First-principles data

| Formula | Symmetry | Theory | VB1–VB2 splitting [eV] |
|---|---|---|---|
| monoclinic K2NaAsO4 | P21/m | r2SCAN meta-GGA | 0.00 |
| monoclinic Cs2GeO3 | P21/c | r2SCAN meta-GGA | 0.00 |